Computed values

Hf3Cu4Si4 (Immm), r2SCAN structure, axes a < b < c by r2SCAN + Boltzmann transport with a constant mean free path (remark: this method missed its lab check) -> ordinary weak-field Hall coefficient at 295 K (negative if electron-like) (field along a) -0.946 ×10⁻¹⁰ m³/C, ordinary weak-field Hall coefficient at 295 K (negative if electron-like) (field along b) 2.72 ×10⁻¹⁰ m³/C, ordinary weak-field Hall coefficient at 295 K (negative if electron-like) (field along c) 5.52 ×10⁻¹⁰ m³/C, ordinary weak-field Hall coefficient at 295 K (negative if electron-like) (averaged over directions) 2.43 ×10⁻¹⁰ m³/C
OTi<sub>6</sub> (P-31c), r2SCAN structure by LAK + Boltzmann transport with a constant relaxation time (remark: the same calculation in r2SCAN missed its lab check on Hall coefficients for a constant mean free path) -> ordinary weak-field Hall coefficient at 295 K (negative if electron-like) (field along a) 3.54 ×10⁻¹⁰ m³/C, ordinary weak-field Hall coefficient at 295 K (negative if electron-like) (field along c) -4.93 ×10⁻¹⁰ m³/C, ordinary weak-field Hall coefficient at 295 K (negative if electron-like) (averaged over directions) 0.719 ×10⁻¹⁰ m³/C